GGA-PBE run on Pd2SiGe (Pmc21), (010) surface, 6.2 Å film (remark: doubtful: it includes the strain energy of another functional's geometry) finished: surface energy = 1.37 J/m2
PBE+D3 run on 1T-SnSe2 (No. 164), ultrathin sheet, 5-layer finished: calculated smallest direct gap = 0.842 eV; vs measured: bulk SnSe2 (CdI2 type, P-3m1): smallest direct gap 1.97 eV (single crystal, 77 K, allowed direct transitions, optical absorption edge)
vdW-DF-C09 run on (010)-oriented Ge2SiN4 surface (No. 11), slab thickness = 7.5 Å finished: electron affinity = 4.92 eV
DFT-LDA run on (100)-oriented monoclinic GaInO3 surface, slab thickness = 12.7 Å finished: electron affinity = 5.29 eV
PBE+D3(BJ) run on SnZrS4 (No. 10), ultrathin sheet, 1L finished: energy of formation = -0.96 eV/atom
GGA-PBEsol run on (010)-oriented VTaO5 surface (No. 11), slab thickness = 3.7 Å finished: mean distance to the nearest neighbour = 1.766 Å, distance between the film's outermost nuclei = 2.206 Å, shortest distance between two atoms = 1.630 Å
GGA-PBE run on MoWO6 (No. 99) (remark: doubtful) finished: lattice constant c = 4.099 Å
GGA-PBE run on Hf3ZrC4 (Pmmm), neutral Hf-on-Zr antisite, 32-atom cell, from the pure elements finished: defect formation energy = -0.13 eV
GGA-PBEsol run on (100)-oriented monoclinic CoGe surface (No. 12), slab thickness = 17.4 Å finished: density of states within about 0.2 eV of the Fermi level = 0.708 states/eV per atom
GGA-PBEsol run on rock salt SnSe (No. 225) (remark: doubtful) finished: elastic constant C11 = 148.8 GPa, elastic constant C12 = 14.03 GPa, elastic constant C44 = 17.50 GPa
HSE03 run on rock-salt CaS (Fm-3m), (001) surface, 8.5 Å film finished: ionization energy = 5.31 eV
r²SCAN run on (100)-oriented SnZnBeGeP4 surface (No. 82), slab thickness = 10.8 Å (remark: doubtful: it includes the strain energy of another functional's geometry) finished: surface energy = 1.14 J/m2
DFT-LDA run on 6H-SiC (No. 186), neutral vacant C site (site 3 of 3), 48-site supercell, μ_C at the C-rich limit (remark: doubtful: it includes the strain energy of another functional's geometry) finished: defect formation energy = 3.90 eV
DFT-LDA run on GeSiN2O (Cc), neutral N interstitial, 30-atom cell, from the pure elements finished: defect formation energy = 3.33 eV
GGA-PBE run on ZrN (No. 194), O dopant on a N site, 1 of 18 replaced finished: density of states within about 0.4 eV of the Fermi level = 0.281 states/eV per atom
r²SCAN run on B3P2N (No. 36) (remark: doubtful: it includes the strain energy of another functional's geometry) finished: energy of formation = -0.44 eV/atom
GGA-PBE run on TaGaLiS4 (No. 74) (remark: doubtful: it includes the strain energy of another functional's geometry) finished: energy of formation = -0.89 eV/atom
GGA-PBEsol run on (11-20)-oriented WTiN surface (No. 156), slab thickness = 6.0 Å finished: surface energy = 3.00 J/m2
r²SCAN run on VFeO3 (No. 161) (remark: doubtful) finished: net moment = 1.16 μB/atom; vs measured: VFeO3 (phase not stated): saturation moment per atom 0.03 μB (4.2 K, at 11 kG, weak net moment, vibrating coil magnetometer)
GGA-PBEsol run on InGa2AsSb2 (P3m1), neutral Sb-on-As antisite, 24-atom cell, from the pure elements finished: defect formation energy = 0.07 eV
r2SCAN+rVV10 run on Zr2HfS6 (No. 164), neutral O in an interstitial position, 36 atoms per supercell, pure elements as reference (remark: doubtful: it includes the strain energy of another functional's geometry) finished: defect formation energy = -1.20 eV
GGA-PBEsol run on Ti, (001) film, about 12 Å thick, with Ag for the outermost Ti finished: calculated band gap = 0.00 eV
HSE06@PBE run on (100)-oriented Hf2LaKO6 surface (No. 121), slab thickness = 11.4 Å finished: ionization energy = 7.09 eV
GGA-PBEsol run on (010)-oriented InSc4N5 surface (No. 71), slab thickness = 9.0 Å finished: ionization energy = 3.94 eV